Computed values

- InGaZnO$_4$ (amorphous), O atom (neighbours Ga at 1.81 Å (which has 4 O), In at 2.12 Å (6 O), In at 2.32 Å (6 O)), sample 5, generated by quenching, no defect introduced, smeared by 1 eV, energy axis anchored to the peak position measured for ZnO: LAK with a full core hole on r²SCAN geometries (remark: such values missed their lab check; a learned potential made the glass) leading-edge position of the O K-edge XAS at σ$_{abs}$ = 0.25 Mb 531.44 eV, O K-edge absorption centroid position in the 528–548 eV window 538.58 eV, X-ray absorption peak energy E$_p$ (O K edge, 1st of 4 peaks) 533.4 eV, O K-edge absorption peak energy (2nd of 4 peaks) 537.9 eV, E$_{peak}$ (O K-edge absorption, peak 3 of 4) 542.9 eV, energy of the 4th of 4 peaks in the oxygen K-edge X-ray absorption spectrum 545.1 eV